Simulation summary

Within r²SCAN, rhenium at the Σ5 (310)[001] symmetric tilt grain boundary in bcc tungsten (solute swapped for a W atom 2.1 Å from the plane of the boundary, one per 0.79 nm² of boundary area) (remark: this method missed its lab check) is found to have a segregation energy from a substitutional site in bulk W (negative if bound) of -0.25 eV.